DFT results

Compound & Case & Functional & Remark & Surface-dipole contribution to the work function change on coating (vacuum-level step, no band bending) [eV] \\
\hline
hydroxylated α-Al2O3(1-102), with 4.1 terminal OH and 4.1 bridging OH per nm² & ordered monolayer of the aminosilane C12H29NSi (O-H* + R-SiMe2(NMe2) → O-SiMe2R* + HNMe2, R = octyl), 2.05 molecules per nm², 1 per cell & rev-vdW-DF2 & this kind of calculation missed its lab check; such changes were mostly too negative & 0.20 \\